Computed values

| crystal | case | functional | remark | result |
|---|---|---|---|---|
| α-cristobalite SiO2(101) with an F coverage of 4.9 nm⁻² | etch step (*O)2SiF2 + H(g) → (*O)SiHF2 + *O• (H• breaking the Si-O back bond, from the Si side; once the site has reacted with 1 HF), 1.63 nm² cell | transition-state theory on HSE06-D3(BJ)//r2SCAN+rVV10 with a CCSD(T) cluster correction | this method missed its lab check on barriers; semilocal DFT tends to lower or remove radicals' barriers | log10 of the rate of passing over the activation barrier in s⁻¹ per available site, gas reactant at 1 Torr, 25 °C -45.4; log10 of the rate of passing over the activation barrier in s⁻¹ per available site, gas reactant at 1 Torr, 250 °C -23.7; log10 of the rate of passing over the activation barrier in s⁻¹ per available site, gas reactant at 1 Torr, 600 °C -12.3 |
| H-terminated Si(100)-(2×1), one H per dimer atom | etch step Cl2(g) → Cl (on a further Si) + Cl (on the site's own Si and its neighbour Si), with the surface's Si-Si parted (the first reaction of Cl2 near the Si-H end group's bond of (*Si)2(*SiH)SiH), 1.18 nm² cell | transition-state theory on RPBE//r2SCAN+rVV10 | r2SCAN+rVV10 missed its lab check on barriers; another bond may react more easily | log10 of the rate of passing over the activation barrier in s⁻¹ per available site, gas reactant at 1 Torr, 25 °C -6.4; log10 of the rate of passing over the activation barrier in s⁻¹ per available site, gas reactant at 1 Torr, 250 °C -2.4; log10 of the rate of passing over the activation barrier in s⁻¹ per available site, gas reactant at 1 Torr, 600 °C -0.1 |
| dimerized Si0.5Ge0.5(100)-(2×1) with all dimer atoms singly capped by hydrogen | etch step (*Ge)2(*GeH)SiF + HF(g) → (*Ge)(*GeH)SiF2 + *GeH (HF breaking the Si-Ge back bond), at the Si that starts bonded to F at 1.61, Ge at 2.38, Ge at 2.39 and Ge at 2.45 Å, whose 2.39 Å bond breaks, 1.22 nm² cell | transition-state theory on rev-vdW-DF2//r2SCAN+rVV10 | r2SCAN+rVV10 missed its lab check on barriers; one random arrangement of the alloy | log₁₀[r(1 Torr, 25 °C)/s⁻¹] for reaction from the gas phase (r per free site) -14.1; log₁₀[r(1 Torr, 250 °C)/s⁻¹] for reaction from the gas phase (r per free site) -6.7; log₁₀[r(1 Torr, 600 °C)/s⁻¹] for reaction from the gas phase (r per free site) -2.7; log10 of the rate constant in s⁻¹ for passage from the adsorbed state through the TS at 25 °C -9.9; log10 of the rate constant in s⁻¹ for passage from the adsorbed state through the TS at 250 °C -0.4; log10 of the rate constant in s⁻¹ for passage from the adsorbed state through the TS at 600 °C 4.6 |